Calculated properties

Compound & Symmetry & System & Method & Remark & Result \\
\hline
rhodium(III) iodide & C2/m & - & rev-vdW-DF2 & not checked against measurements & harmonic enthalpy of formation at 298 K (from solid Rh and I2 gas at 1 bar) -0.549 eV/atom \\
Ti-site Mn at the (011) twin boundary in the C54 phase of TiSi₂ & - & area per solute 1.13 nm², axis convention a < b < c & RPBE & not checked against measurements & Rice-Wang change in the work of separation per solute atom (negative if embrittling) (solute at its most stable site on either fracture surface) -0.69 eV \\